Simulation summary

I-42d CuAlS2(110) on P21/m PbTi3O7(100) by r²SCAN+rVV10 with HSE06 band edges -> valence-band offset (CuAlS2 minus PbTi3O7) 0.559 eV, conduction-band offset (CuAlS2 minus PbTi3O7) 0.408 eV